First-principles data

SrYGaS4 (P21/m); r²SCAN; minimum Ga–S interatomic distance 2.23 Å; minimum Y–S interatomic distance 2.73 Å; minimum Sr–S interatomic distance 2.88 Å
LaMn2P2 (I4/mmm); r²SCAN; minimum Mn–P interatomic distance 2.41 Å; minimum La–P interatomic distance 3.20 Å